NiPd5 (No. 65)
functional: r²SCAN
calculated band gap: 0.00 eV